Simulation summary

r2SCAN predicts that Ba₄PtF [Cmcm, #63] has a mean Bader charge (Ba) of 0.70 e, a mean Bader charge (Pt) of -1.87 e and a mean Bader charge (F) of -0.92 e.

r2SCAN predicts that LaYRu2Si2 [P4mm] has a mean Bader charge (La) of 1.31 e, a mean Bader charge (Y) of 1.55 e, a mean Bader charge (Ru) of -1.07 e and a mean Bader charge (Si) of -0.36 e.